Formula, System, Method, Remark, Result
Si(111) with a monolayer of H (one on each outermost Si atom), "etch step (*Si)3Si• + BCl3(g) → (*Si)3SiCl + BCl2(g) (the dangling bond taking Cl from BCl3), 1.15 nm² cell", HSE06-D3(BJ)//r²SCAN+rVV10, this method missed its lab check on barriers; semilocal DFT tends to lower or remove radicals' barriers, TS energy relative to isolated reactants 0.65 eV; transition-state energy relative to the adsorbed products 0.13 eV
HfI4(ads) on bare α-phase Al2O3(0001), "coverage 0.73 per nm², intact", HSE06-D3//r²SCAN+rVV10, "not checked against measurements; at best metastable, as a reacted form is lower in r2SCAN+rVV10", "electronic adsorption energy ΔE_ads, exothermic negative -4.74 eV"
amorphous indium gallium zinc oxide with an atomic ratio of In:Ga:Zn = 5:1:3, "In atom (bonded to 5 O; 2.82 Å from the defect) at an O vacancy (charge +2; the missing O was bonded to 3 In and 1 Zn; nearest metals In at 2.3 Å, In at 2.7 Å, Zn at 2.7 Å, In at 2.8 Å and In at 3.4 Å)", HSE06 on r²SCAN geometries, "such values missed their lab check, which had only other elements; a learned potential made the glass; includes a lasting rearrangement of the glass", ¹¹⁵In C_Q -344 MHz
m-hafnia, "complex formed by a F-on-O substitution and an O monovacancy (F_O–V_O), in the lowest form on its migration path", DD-r²SCAN, a rival form or path lies close; not checked against measurements, "lowest principal value of the elastic dipole tensor for q = +1, E_F = E_VBM (positive = expansive) -4.9 eV; middle eigenvalue of the elastic dipole tensor, charge state +1, E_F at the valence band maximum (positive for lattice expansion) -1.5 eV; elastic dipole tensor, max. principal value (q = +1, E_F at VBM, > 0 for expansion) 1.0 eV"